{"formula": "GaSb", "sg": "F4̄3m, #216", "case": "Zn_Ga at the Ga core of the 90° Shockley partial dislocation, Burgers vector 1/6⟨112⟩, line along ⟨110⟩, glide plane (111), core structure: glide set, with the double-period reconstruction, one defect per 17.3 Å of line", "xc": "r2SCAN", "remark": "this method missed its lab check in Si; only the best place tried, as it's hardly bound or is repelled; includes the potential of a charged line, which depends on the cell", "binding energy to the dislocation in charge state -1 (positive = attractive) [eV]": -0.05}